First-principles data

* Br-covered Al(100) at a coverage of 0.8 Br atoms/nm², starting from the clean surface, 1.27 nm² supercell: r²SCAN+rVV10 (remark: from a provisional projection) bond-averaged Br-Al ICOHP for added Br atoms with Al coordination number 2 -3.36 eV, mean Br-Al bond order (ICOBI) for added Br bonded to 2 Al 0.48